{"compound": "bare Mo(110) surface", "system": "reaction [C4H10O3P]* + Mo(cht)(CO)3 → [C4H10O3P]Mo(cht)(CO)2* + CO (Mo(cht)(CO)3 = tricarbonyl(cycloheptatriene)molybdenum) at a full inhibitor layer of butylphosphonic acid (bound by BuPO3H2 → PC4H10O3* + ½ H2; 5.9 per nm²), 1.54 nm² cell", "method": "optB88-vdW//r2SCAN+rVV10", "remark": "not checked against measurements; from a constrained structure, not a true saddle", "transition-state energy relative to the separated reactants [eV]": 6.41, "ΔE‡ (from the adsorbed state) [eV]": 7.04}
{"compound": "hydroxylated α-cristobalite SiO2(101) with 4.9 single silanols per nm²", "system": "reaction O-Sn(NMe2)3* + OH → O-Sn(NMe2)2(OH)* + NMe2 (ligand's substitution by a radical; following O-H* + Sn(NMe2)4 → O-Sn(NMe2)3* + HNMe2; the grafted Sn is bonded to one O of the surface), 1.63 nm² cell", "method": "rev-vdW-DF2//r2SCAN+rVV10", "remark": "not checked against measurements; the saddle may be that of another motion", "transition-state energy relative to the separated reactants [eV]": -1.83, "activation energy of the reverse reaction starting from the adsorbed products [eV]": 0.20}
{"compound": "organosilicate glass (SiCOH) with one methyl group to three Si (modelled as Si30C10O55H30)", "system": "reaction Si-O + NH3 → Si-NH2 + H-O of one molecule with one Si-O bond, at one 1.6 Å bond picked as typical, with the attacked Si bonded to 4 O, and the leaving O to 2 Si at an angle of 153° to the bond", "method": "PBE0-D3(BJ) on r2SCAN+rVV10 geometries", "remark": "barely checked against measurements; the glass is a bond-switching model; probably about 0.2 eV too low, to judge by coupled cluster on molecules", "transition-state energy relative to the gas-phase molecule and pristine glass [eV]": 1.78, "activation energy Ea from the lowest-energy pre-reaction state at the bond [eV]": 0.56}
{"compound": "bare W(110) surface", "system": "reaction HfCl4 → HfCl3* + Cl* at a full inhibitor layer of thiophene (bound by thiophene → C4H4S*; 2.7 per nm²), less one molecule per cell,, 1.48 nm² cell", "method": "optB88-vdW//r2SCAN+rVV10", "remark": "not checked against measurements; an unconfirmed saddle", "transition-state energy relative to the separated reactants [eV]": -1.58, "ΔE‡ (from the adsorbed state) [eV]": 0.71, "shift of the transition-state energy by the inhibitor, inhibited less uninhibited surface, each at its best site [eV]": 0.86}